First-principles data

Crystal  Functional  Nb-F distance (reacting bond in the first reactant) [Å]  Nb-F Mayer bond order (reacting bond in the first reactant)  Hirshfeld charge on the Nb in the first reactant [e]  Si-H distance (reacting bond in the second reactant) [Å]  Si-H Mayer bond order (reacting bond in the second reactant)  Hirshfeld charge on the Si at the reaction site in the second reactant [e]
ligand-exchange pathway from NbF$_5$ + Si$_2$H$_6$ to NbHF$_4$ + SiH$_3$SiH$_2$F in the gas phase  ωB97X-D3(BJ)  1.87  0.93  1.16  1.49  0.95  0.2